Calculated properties

RuCpEt(CO)2 adsorbed on Ru(0001), with a quarter layer of O in hcp hollows (2×2), 0.99 intact molecules per nm² by r2SCAN+rVV10 (remark: not checked against measurements; at best metastable, as a reacted form is lower in r2SCAN+rVV10) => adsorption energy (negative if bound) -2.76 eV
Zr(NMe2)4 adsorbed on amorphous SiO2 with 4.1 OH per nm², coverage 0.69 per nm², intact by ωB97M-V//r2SCAN+rVV10 (remark: the same calculation in r2SCAN+rVV10 missed its lab check; one small patch, and a learned potential made the glass; the surface is metastable, as it has a lower form; at best metastable, as a reacted form is lower in r2SCAN+rVV10) => adsorption energy (negative if bound) -1.24 eV
acetic acid adsorbed on fluorinated monoclinic ZrO2(-111), with 18.0 F per nm², 0.75 intact molecules per nm² by rev-vdW-DF2//r2SCAN+rVV10 (remark: not checked against measurements; the surface is metastable, as it has a lower form; a bond of the surface opens) => adsorption energy (negative if bound) -1.23 eV
Zn(C₂H₅)₂ on Cl/Mo(110) at an Cl precoverage of 8.0 atoms/nm², lateral cell area: 1.12 nm² by optB88-vdW//rev-vdW-DF2 (remark: the same calculation in rev-vdW-DF2 missed its lab check on clean surfaces; the layer rearranges into a higher form than its reference, and a lower one may exist) => adsorption energy (negative if bound) -0.52 eV
C₂H₆ on the clean bixbyite Y₂O₃(111) surface, 0.52 intact molecules per nm² by HSE06-D3//r2SCAN+rVV10 => adsorption energy (negative if bound) -0.54 eV
clean C54-TiSi₂(001) with adsorbed N₂O, 0.64 intact molecules per nm² by r2SCAN+rVV10 (remark: not checked against measurements; the thin slab distorts; the surface is metastable, as it has a lower form; at best metastable, as a reacted form is lower in r2SCAN+rVV10) => adsorption energy (negative if bound) -2.89 eV
single I atom bound to the Al/Sc-terminated Al₃Sc(111) slab already bearing 12.1 N adatoms per nm², lateral cell area: 1.16 nm² by r2SCAN+rVV10//rev-vdW-DF2 (remark: the same calculation in rev-vdW-DF2 missed its lab check on clean surfaces; the surface itself rearranges; the layer has a lower arrangement that the search missed; may include a further rebuilding of the surface) => adsorption energy (negative if bound) -3.77 eV, change in adsorption energy from the clean surface (positive if weaker) -0.67 eV
RuCp2 adsorbed on bare monoclinic HfO2(001), 0.95 intact molecules per nm² by r2SCAN+rVV10 (remark: not checked against measurements; the surface is metastable, as it has a lower form; a bond of the surface opens) => adsorption energy (negative if bound) -1.31 eV
CF2 adsorbed on fluorinated α-Al2O3(0001), with 15.3 bridging F per nm², coverage 0.73 per nm², intact by rev-vdW-DF2//r2SCAN+rVV10 (remark: not checked against measurements) => adsorption energy (negative if bound) -0.12 eV
HCHO on mono-Cl-terminated Si(100)-(2×1), both dimer atoms carrying one Cl each, 0.85 intact molecules per nm² by HSE06-D3//r2SCAN+rVV10 (remark: not checked against measurements; at best metastable, as a reacted form is lower in r2SCAN+rVV10) => adsorption energy (negative if bound) -0.17 eV
Al(C2H5)2I adsorbed on Al-terminated θ-CuAl2(001) by optB88-vdW//rev-vdW-DF2 (remark: the same calculation in rev-vdW-DF2 missed its lab check) => adsorption energy (negative if bound) -1.64 eV, formation energy (against Al(s), CH4(g), HI(g) and H2(g)) -0.02 eV
C₂H₄ on fluorinated wurtzite ZnO(101̄0) with 11.9 F/nm², 0.75 intact molecules per nm² by RPBE-D3//r2SCAN+rVV10 (remark: not checked against measurements; the surface is metastable, as it has a lower form; a bond of the surface opens) => adsorption energy (negative if bound) -0.63 eV
SiH3(NMe2) adsorbed on bare rutile SnO2(110), 0.78 intact molecules per nm² by ωB97M-V//r2SCAN+rVV10 (remark: not checked against measurements; depends on the slab's thickness; at best metastable, as a reacted form is lower in r2SCAN+rVV10) => adsorption energy (negative if bound) -1.83 eV
SiMe2(NMe2)2 adsorbed on amorphous InGaZnO4 with 6.9 OH per nm², 0.86 intact molecules per nm² by HSE06-D3//r2SCAN+rVV10 (remark: not checked against measurements; one small patch, and a learned potential made the glass; the surface is metastable, as it has a lower form; a bond of the surface opens) => adsorption energy (negative if bound) -1.36 eV
NH₃ adsorbed at bare 4H-SiC (112̄0), 0.93 intact molecules per nm² by RPA@PBEsol//r2SCAN+rVV10 (remark: this method missed its lab check) => adsorption energy (negative if bound) -2.18 eV
SO₂ on the bare iridium (111) surface, 0.98 intact molecules per nm² by rev-vdW-DF2 (remark: the same calculation in r2SCAN+rVV10 missed its lab check) => adsorption energy (negative if bound) -1.63 eV
Ni(EtCp)2 adsorbed on Al/Ni-terminated NiAl(110) precovered with 12.2 Al per nm², lateral cell area: 1.64 nm² by optB88-vdW//rev-vdW-DF2 (remark: the same calculation in rev-vdW-DF2 missed its lab check on clean surfaces) => adsorption energy (negative if bound) -1.70 eV
O2 adsorbed on amorphous Si2N2O with 1.7 NH2, 3.4 OH and 3.4 NH per nm², coverage 0.85 per nm², intact by rev-vdW-DF2//r2SCAN+rVV10 (remark: not checked against measurements; one small patch, and a learned potential made the glass; the surface is metastable, as it has a lower form; at best metastable, as a reacted form is lower in r2SCAN+rVV10) => adsorption energy (negative if bound) -0.13 eV
AsH₃ on mono-H-terminated Ge(100)-(2×1), both dimer atoms carrying one H each, 0.78 intact molecules per nm² by rev-vdW-DF2//r2SCAN+rVV10 (remark: not checked against measurements) => adsorption energy (negative if bound) -0.19 eV
HCl/graphene (freestanding), 0.77 intact molecules per nm² by rev-vdW-DF2//r2SCAN+rVV10 (remark: not checked against measurements) => adsorption energy (negative if bound) -0.15 eV
CH2NH adsorbed on Si-terminated HfSi(210) (axes b < c < a) by RPBE//rev-vdW-DF2 (remark: the same calculation in rev-vdW-DF2 missed its lab check) => adsorption energy (negative if bound) -1.04 eV, formation energy (against CH4(g), NH3(g) and H2(g)) 1.41 eV
Al(C₂H₅)₃/IrAl(110) with mixed Al/Ir termination by r2SCAN+rVV10//rev-vdW-DF2 (remark: the same calculation in rev-vdW-DF2 missed its lab check; a bond is so stretched that an adsorbate may be little more than its pieces; some starts fell apart, so it may be short-lived) => adsorption energy (negative if bound) -2.34 eV, formation energy (against Al(s), CH4(g) and H2(g)) 2.54 eV
HF on beta-Si₃N₄ (101̄0) having 4.5 NH₂/nm² plus 4.5 NH/nm², 0.76 intact molecules per nm² by rev-vdW-DF2//r2SCAN+rVV10 (remark: not checked against measurements) => adsorption energy (negative if bound) -0.83 eV
H₂ on (2×1) Si₀.₅Ge₀.₅(100) with the dimer dangling bonds saturated by chlorine, one Cl per dimer atom, 0.82 intact molecules per nm² by rev-vdW-DF2//r2SCAN+rVV10 (remark: not checked against measurements; one random arrangement of the alloy) => adsorption energy (negative if bound) -0.04 eV
TiF4 adsorbed on N/Ti-terminated TiN(100) by RPBE//rev-vdW-DF2 (remark: the same calculation in rev-vdW-DF2 missed its lab check) => adsorption energy (negative if bound) -1.63 eV, formation energy (against Ti(s), HF(g) and H2(g)) -7.32 eV
XeF₂ adsorbate on the (010) face of fluorinated β-Ga₂O₃, 2.9 terminal F/nm² and 8.7 bridging F/nm², 0.73 intact molecules per nm² by ωB97M-V//r2SCAN+rVV10 (remark: not checked against measurements; the surface is metastable, as it has a lower form) => adsorption energy (negative if bound) -1.29 eV
SiF4 adsorbed on Si-terminated Mo3Si(110) by optB88-vdW//rev-vdW-DF2 (remark: the same calculation in rev-vdW-DF2 missed its lab check) => adsorption energy (negative if bound) -0.29 eV, formation energy (against HF(g), SiH4(g) and H2(g)) -5.65 eV
H₂ on the clean bixbyite In₂O₃(111) surface, 0.56 intact molecules per nm² by HSE06-D3//r2SCAN+rVV10 => adsorption energy (negative if bound) -0.14 eV
CoCp2 adsorbed on a free monolayer of MoS2, coverage 0.72 per nm², intact by RPBE-D3//r2SCAN+rVV10 (remark: not checked against measurements; the gap nearly closes, so it's sensitive to the cell and method) => adsorption energy (negative if bound) -0.77 eV
surface-bound AlI on aluminum-terminated Al₃Ti(110) by r2SCAN+rVV10//rev-vdW-DF2 (remark: the same calculation in rev-vdW-DF2 missed its lab check) => adsorption energy (negative if bound) -2.63 eV, formation energy (against Al(s), HI(g) and H2(g)) -1.78 eV